Calculated properties

Co in Fm-3m, free-standing [110] nanowire (d = 0.87 nm), 14 atoms per period / DFT (PBEsol) (remark: a lower magnetic state may have been missed) / DOS at EF 0.689 states/(eV atom)
Ru(CH2CHCHCH2)(CO)3(g) + 4 HCHO(g) → Ru(s) + 2 C2H2(g) + 7 CO(g) + 5 H2(g) / ωB97M(2) with measured sublimation enthalpies (remark: the same calculation in ωB97M-V missed its lab check) / heat of reaction at 298 K (ΔH) 5.91 eV
Si(110), with one F on each top Si atom, etch step F2(g) → F (on the site's own Si and its neighbour Si) + F (on the site's own Si), with the surface's Si-Si parted (the first reaction of F2 near the Si-Si back bond of (*Si)(*SiF)SiF2; once the site has reacted with 1 F2), 1.25 nm² cell / RPBE//r2SCAN+rVV10 (remark: r2SCAN+rVV10 missed its lab check on barriers; another bond may react more easily) / ΔE‡ relative to the adsorbed reactants 0.10 eV / transition-state energy relative to the separated reactants 0.19 eV / Ea,rev 5.95 eV / effective barrier (largest energy rise from an earlier to a later state along the pathway) 0.19 eV
α-cristobalite SiO2(101) surface with 2.4 trimethylsiloxy and 2.4 OH groups per nm², band of the C-H stretch of CH3 bonded to Si (one mode per cell) at the reacting site after the step O-H* + HfCl4 → O-HfCl3* + HCl, lateral cell size 1.6 nm² / r2SCAN+rVV10 (remark: not checked against measurements; one of several forms of this termination; the product may have lower forms) / IIR per cell (E ⊥ surface) 0.6 km/mol
ZrC (zirconium carbide) in Fm-3m, Bi replacing Zr / optB86b-vdW on r2SCAN geometries (remark: not checked against measurements) / dissolution energy of Bi with elemental bulk Bi and Zr as reference states 7.71 eV
alpha-quartz GeO2 in P3121, S migration by the vacancy mechanism, path: the lowest for long-range travel along one line, on O's site, paired with a vacancy of O, charge +2 / r2SCAN meta-GGA (remark: a rival form or path lies close; depends on the cell's size; not checked against measurements) / lowest principal value of the migration dipole tensor, P_saddle − ⟨P_ground⟩ with the ground state averaged over its orientations (positive when it dilates the lattice) -17.9 eV / middle eigenvalue of ΔP = P_saddle − ⟨P_ground state⟩, with ⟨ ⟩ the average over orientations (positive for lattice expansion) 0.5 eV / highest principal value of the activation elastic dipole tensor (saddle point minus orientation-averaged ground state, positive for expansion) 6.7 eV
five-coordinate site of α-AlF3(01-12), reaction Al(dmae)2* + F* + Hdmae(g) → Al(dmae)3* + HF(g) (dmae = 2-dimethylaminoethoxide) at a top Al atom (originally bonded to 5 F), lateral cell area of 1.92 nm² / r2SCAN+rVV10 (remark: not checked against measurements; a state may be metastable; crowded by its periodic images) / reaction energy of ligand uptake 0.15 eV
AlN (aluminum nitride), P replacing Al, μ_tot(q = +2) = 0 μB, μ_tot(q = +1) = 1 μB / HISS + one-dimensional multiphonon theory with HSE06 coupling (remark: one charge is never the lowest (negative U); from an extrapolated curve; near or past the s-wave limit, so it only shows fast capture; such values missed their lab check badly, and real capture can be far faster) / direct nonradiative multiphonon electron capture cross section at T = 300 K, initial charge state +2 1.3e-12 cm²
first transition structure for solution-phase (water) acid hydrolysis of the Si–N linkage of Si(OH)3–NHSi(NH2)3, a silicon nitride cluster model, with H3O⁺, 3 further explicit waters, etchant at 1 mol/L, associative path; at this point: Si-O forms / B3LYP-D4/C-PCM / Si–N(leaving group) distance 1.888 Å / modulus of the imaginary frequency ωi 136 cm^-1 / length of the forming Si–O bond 2.374 Å / ∠(incoming group···central atom–leaving group) 174 deg
a-HfO2 with 6.7 surface OH sites per nm², band of the bend of OH bonded to two Hf (the 2nd highest in wavenumber of 4 such; one mode per cell) at the reacting site before the step O-H* + HfCl4 → O-HfCl3* + HCl, lateral cell size 1.2 nm² / rev-vdW-DF2 (remark: not checked against measurements; one small patch, and a learned potential made the glass) / IIR per cell (E ⊥ surface) 17 km/mol
single adatom of Cu at a step of type A (square microfacet) on Pd(111) / transition-state theory on r2SCAN+rVV10 with PBEsol's prefactor (remark: this method missed its lab check on barriers; the slab's magnetism may be an artefact; only a scale, as the barrier is under 3 kT) / intralayer hop rate per path on the terrace, 250 °C 1.3e+11 s⁻¹ / intralayer hop rate per path on the terrace, 400 °C 2.5e+11 s⁻¹
SiH2I2 on the Co/Si-terminated (100) surface of CoSi at an initial I coverage of 5.1 atoms nm⁻², simulation cell of 1.17 nm² in the surface plane / r2SCAN+rVV10//rev-vdW-DF2 (remark: the same calculation in rev-vdW-DF2 missed its lab check on clean surfaces; it may split as it lands; an adsorbate has partly split; an adsorbed state may be short-lived; the search may have missed a lower arrangement of the layer; the slab's lower magnetic state isn't used; it binds differently on the clean surface) / ΔΔE_ads vs. clean surface (positive = weaker binding) 2.31 eV
gas-phase reaction Pt(Me-amd)2 + H2O → Pt(OH)(Me-amd) + HMe-amd, Me-amd: N,N'-dimethylacetamidinato / PBE0-D3(BJ) (remark: not checked against measurements) / entropy of reaction at 298 K and 1 bar 50 J/(mol K)
HCOOH* → HCO* + OH* over Rh(111) precovered with acetylacetonate at 1.3 nm⁻², 1.57 nm² cell, acac: acetylacetonate / rev-vdW-DF2 (remark: this method missed its lab check on clean surfaces' barriers; the barrier may be too high, as the path starts above the reactants' lowest state; the clean surface's value is doubtful; the clean surface's cell may differ in width) / change in transition-state energy from the clean surface, with both energies relative to the gas -0.02 eV
H3PO4-mediated Si–N bond cleavage in the SiF3-N(SiH3)2 cluster model of SiN_x in water, +1 explicit H2O, [etchant] = 1 M, associative route / ωB97M-V/SMD//B3LYP-D4 (remark: this method missed its lab check; ωB97M-V's Si-N barriers are far below those from measured etch rates) / activation free energy at 25 °C (largest rise from the reactants or any earlier minimum) 42.6 kJ mol⁻¹ / log10 of the Eyring rate constant per bond (s⁻¹) at 25 °C and 1 M etchant 5.3 / log_10 of the per-bond second-order Eyring rate constant (M⁻¹ s⁻¹) at 25 °C in the dilute limit 5.3
interstitial H near the interface of SiO2 on the polar faces of Al0.25Ga0.75N, 3.4 Å into the Al0.25Ga0.75N from interface 1, the metal face, (0001), of Al0.25Ga0.75N against SiO2, bonded to 1 N at charge +1, bonded to 2 Al + 1 Ga at charge -1 / HSE06 hybrid DFT (remark: one site in one model; a metastable level; the H stays a proton, with its electrons on the stack's own atoms; its depth differs with its charge; this method missed its lab check; includes rebonding) / defect level above the Al0.25Ga0.75N VBM for a change of charge from 0 to +1 with atoms frozen in the initial-state geometry 1.94 eV / energy gained by relaxing the defect in charge state +1 from the geometry of charge state 0 1.57 eV / mass-weighted displacement ΔQ between charge states +1 and 0 11.0 amu^½ Å
Re in P63/mmc, dissolved K / PBEsol on r2SCAN geometries (remark: the same calculation in r2SCAN missed its lab check on differences between solutes; may not be converged with the cell's size; this route is in doubt) / equilibrium vacancy-mechanism diffusion activation energy Q, measured from its lowest-energy site 4.08 eV
monolayer H-WTe2 on a polar monolayer of α-In2Se3-type Ga2S3, 1×1 on 1×1 cells, the polar layer strained to fit, the polar layer's dipole towards H-WTe2, which lies on its fourfold side / HSE06-D3(BJ) on r2SCAN+rVV10 geometries (remark: not checked against measurements) / electric potential of the vacuum above relative to the vacuum below 1.681 V
Me-amd-covered Al-terminated NiAl(100) surface, 1.49 nm² cell, Me-amd: N,N'-dimethylacetamidinate / optB88-vdW//rev-vdW-DF2 (remark: not checked against measurements) / average formation energy per adsorbate at a coverage of 0.7 nm⁻², relative to gas-phase CH4, NH3 and H2 1.40 eV / average formation energy per adsorbate at a coverage of 1.3 nm⁻², relative to gas-phase CH4, NH3 and H2 1.44 eV / average formation energy per adsorbate at a coverage of 2.0 nm⁻², relative to gas-phase CH4, NH3 and H2 1.49 eV / average formation energy per adsorbate at a coverage of 2.7 nm⁻², relative to gas-phase CH4, NH3 and H2 1.52 eV / average formation energy per adsorbate at a coverage of 3.3 nm⁻², relative to gas-phase CH4, NH3 and H2 1.78 eV / average formation energy per adsorbate at a coverage of 4.0 nm⁻², relative to gas-phase CH4, NH3 and H2 2.30 eV
pristine Mo(110), Cl atom (bonded to Al, and to 2 Mo of the surface) of intact adsorbed AlMeCl2, 0.89 nm⁻² coverage / PBEsol ΔSCF on r2SCAN+rVV10 geometries (remark: its lab check passed, but had no case like this; at best metastable, as a reacted form is lower) / Cl 2p3/2 BE (vs. EF, one-point calibration to experiment) 199.36 eV
Ga3AlP4 (gallium aluminum phosphide) in P-43m, H replacing P, chemically ordered alloy / r2SCAN meta-GGA / dNN(H–Ga) at q = -2 1.56 Å / distance of the H atom from the lattice site, charge -2 1.08 Å
gaseous BMe(NEtMe), name: (ethylmethylamido)(methyl)boron / binary-encounter-Bethe (BEB) theory on G0W0 levels//ωB97X-D3(BJ) (remark: not checked against measurements) / electron-impact total ionization cross section (TICS) at 8 eV 0.136 Å² / electron-impact total ionization cross section (TICS) at 10 eV 0.511 Å² / electron-impact total ionization cross section (TICS) at 12 eV 1.04 Å² / electron-impact total ionization cross section (TICS) at 15 eV 2.48 Å² / electron-impact total ionization cross section (TICS) at 20 eV 6.19 Å² / electron-impact total ionization cross section (TICS) at 30 eV 11.6 Å²
WO on Si-terminated tetragonal WSi2(112) with 12.1 preadsorbed O atoms per nm², simulation cell of 1.24 nm² in the surface plane / rev-vdW-DF2 (remark: the surface itself rearranges; the layer rearranges into a higher form than its reference, and a lower one may exist; may include a further rebuilding of the surface) / net QTAIM charge on the adsorbate -0.72 e / adsorbate-induced work function change 0.12 eV / ω_max of the adsorbate (harmonic) 682 cm^-1
amorphous In-Ga-Zn oxide (In:Ga:Zn = 3:1:1), O atom (bonded to 2 In and 2 Ga; 3.38 Å from the defect) at an O vacancy with one H 3.6 Å away (charge -1; as H on metal; the missing O was bonded to 3 In; the metals nearest to the vacant site are Ga at 1.7 Å, In at 1.7 Å, In at 2.3 Å, In at 3.1 Å and In at 3.1 Å) / LAK on r2SCAN geometries (remark: such values missed their lab check; a learned potential made the glass; it may ionize in a larger cell; metals trap two of the electrons, and in HSE06 such forms are almost never as stable as charge +1; the sign means little, as η is near 1) / nuclear quadrupole coupling constant C_Q of ¹⁷O -2.95 MHz